Computed values

MACE-MPA-0 (machine-learned potential) run on L10 NiPd finished: maximum zone-centre phonon frequency ω_max of the modelled cell = 199.9 cm^-1
DFT-HSE06 run on hexagonal MgGa₅ intermetallic in No. 189 (remark: doubtful) finished: DOS within ~0.2 eV of EF = 0.384 states/eV per atom
WC run on rhombohedral sodium strontium lead iodide (Na₂SrPbI₆) in No. 146 finished: reciprocal of the direction-averaged inverse hole effective mass = 1.579 m0
optB86b-vdW run on tetragonal yttrium nickel platinum carbide (Y₂NiPtC) in No. 123 finished: calculated VBM–CBM gap = 0.00 eV
r2SCAN+rVV10 run on monoclinic AlBN₂ in No. 6, +2% uniaxial strain along [100], other dimensions held finished: minimum optical phonon frequency ω_min at the Γ point (imaginary modes negative) = 289.6 cm^-1
DFT-PBEsol run on trigonal CN₄Ta₄Ti in No. 156 finished: net spin moment = 0.06 Bohr magnetons per atom
DFT-PBEsol run on trigonal titanium tungsten vanadium carbide (TiWVC₃) in No. 156, -0.5% biaxial strain in the (10-10) plane finished: minimum optical phonon frequency ω_min at the Γ point (imaginary modes negative) = 121.7 cm^-1
r2SCANh run on Li2TlSb in Fm-3m finished: calculated VBM–CBM gap = 0.82 eV
MACE-MPA-0+D3(BJ) (machine-learned potential) run on MgZn3Te4 in P-43m, -1.5% biaxial strain in the (110) plane finished: average volume per atom = 29.3 Å³/atom
DFT-r2SCAN run on orthorhombic tantalum carbide (TaC) in No. 63 finished: minimum optical phonon frequency ω_min at the Γ point (imaginary modes negative) = 144.3 cm^-1
DFT-PBEsol run on V2Ir3In in P4/mmm finished: E_f = -0.37 eV atom⁻¹
PBEsol+DMFT run on tetragonal manganese gold nitride (Mn₃AuN) in No. 115 finished: largest long-lived d-shell local moment in the paramagnetic state = 3.148 μ_B, largest instantaneous d-shell magnetic moment = 3.404 μ_B
rev-vdW-DF2 run on cubic zinc germanide (Zn₃Ge) in No. 221 (remark: doubtful) finished: average Fermi velocity = 12.67 10⁵ m/s
r2SCAN+D3(BJ) run on tetragonal potassium lithium fluoride (KLi₂F₃) in No. 139 finished: E_f = -3.12 eV atom⁻¹
HSE03 run on cubic CaCu₄In intermetallic in No. 216 finished: average volume per atom = 16.1 Å³/atom
DD-r2SCANH+SOC run on orthorhombic cesium rubidium magnesium bromide (CsRb₂MgBr₅) in No. 71, +0.75% biaxial strain in the (100) plane finished: calculated smallest direct gap = 6.795 eV
DFT-PBEsol run on rhombohedral ordered In₀.₂Ga₀.₈P₀.₈Sb₀.₂ in No. 160 finished: compression modulus = 71 GPa
DFT-r2SCAN run on NbTa2C2 in R-3m, on the lattice of NbV2C2 finished: mean nearest-neighbor separation = 2.100 Å, mean distance between the tantalum site and the 3 closest atoms = 2.087 Å
HISS run on orthorhombic BIn₃P₄ in No. 38 finished: calculated smallest direct gap = 0.986 eV
DFT-r2SCAN run on trigonal PdNiAgIn₂ intermetallic in No. 156 finished: phonon-limited basal-plane resistivity at room temperature = 9.775 micro-ohm cm, c-axis electron-phonon resistivity at room temperature = 15.22 micro-ohm cm, electron-phonon mass enhancement parameter λ = 0.417, average distance an electron travels between collisions at room temperature = 9.208 nm
DFT-PBEsol run on In3P2As in Pmn21 finished: modulus of rigidity (Hill average) = 30.38 GPa, Young's modulus (Voigt–Reuss–Hill average) = 78.50 GPa, νH = 0.292, Vickers hardness predicted by an empirical model = 4.587 GPa, longitudinal wave velocity of the polycrystalline aggregate = 4.519 km/s, shear sound speed (polycrystalline) = 2.449 km/s
DFT-PBEsol run on Ti2NbRhAl4 in Pmmm finished: E_f = -0.52 eV atom⁻¹
SOGGA11 run on tetragonal InPtPd₂ intermetallic in No. 123 (remark: without LO-TO splitting) finished: highest Γ-point phonon frequency = 182 cm^-1
DFT-PBEsol run on orthorhombic scandium selenide (Sc₂Se₃) in No. 62 finished: minimum optical phonon frequency ω_min at the Γ point (imaginary modes negative) = 60.03 cm^-1